Computed values

| Crystal | Space group | Theory | K_0 [GPa] |
|---|---|---|---|
| Hf2PdPt | P4/mmm, tetragonal | PBEsol | 182 |